DFT results

Ti-Zn-Ga compound TiZn2Ga (P4/mmm, no. 123)
functional: HSE06
N(E) within ~0.2 eV of EF: 0.295 states/eV per atom
average band velocity magnitude at EF: 6.580 10⁵ m/s
polycrystalline shear modulus in the Voigt-Reuss-Hill approximation: 75.23 GPa
Young's modulus (Voigt–Reuss–Hill average): 184.2 GPa
c11: 199.6 GPa
c12: 78.11 GPa

B2 PdAl (Pm-3m)
functional: HSE06
N(E) within ~0.2 eV of EF: 0.241 states/eV per atom
average band velocity magnitude at EF: 13.63 10⁵ m/s

Ti3Mo5 (P-4m2)
functional: r²SCAN
N(E) within ~0.2 eV of EF: 1.138 states/eV per atom

Ca-Au-In-Ga compound CaAuInGa (C2/m, no. 12), at 1.5 GPa
functional: HSE12
N(E) within ~0.2 eV of EF: 0.225 states/eV per atom

barium lutetium telluride BaLuTe2 (P4/mmm, no. 123), on the lattice of BaLaTe2
functional: HSE06
N(E) within ~0.2 eV of EF: 0.580 states/eV per atom
average band velocity magnitude at EF: 5.705 10⁵ m/s

Ba-Al-Sn compound BaAl2Sn3 (P6/mmm, no. 191), on the lattice of BaGa2Sn3
functional: HSE06
remark: doubtful: the k-mesh, or the interpolation on it, may be too coarse
N(E) within ~0.2 eV of EF: 0.340 states/eV per atom

Ca-La-Au-Ni compound CaLaAuNi (Amm2, no. 38), on the lattice of CaLaIrNi
functional: r²SCAN
N(E) within ~0.2 eV of EF: 0.712 states/eV per atom
average band velocity magnitude at EF: 3.685 10⁵ m/s

Ti-Pt-Pd compound TiPt6Pd (P4/mmm, no. 123), -1% biaxial strain in the (001) plane
functional: mTASK
N(E) within ~0.2 eV of EF: 0.800 states/eV per atom

europium indium oxide Eu3InO (Pm-3m, no. 221)
functional: HSE06
N(E) within ~0.2 eV of EF: 0.443 states/eV per atom
spin polarization near EF: -79.40 %
highest spin magnetic moment among all atomic sites: 6.907 Bohr magnetons

B1 InN, +1.5% uniaxial strain along [110]
functional: optB88-vdW
N(E) within ~0.2 eV of EF: 0.180 states/eV per atom
average band velocity magnitude at EF: 2.737 10⁵ m/s
strain energy: 2.301 meV atom⁻¹
uniaxial tensile stress (negative in compression): 3.619 GPa

IrSi (P4/nmm)
functional: MS1
N(E) within ~0.2 eV of EF: 0.622 states/eV per atom
average band velocity magnitude at EF: 4.916 10⁵ m/s

ordered NbGa0.5Al1.5 (R-3m, no. 166)
functional: BEEF-vdW
N(E) within ~0.2 eV of EF: 0.595 states/eV per atom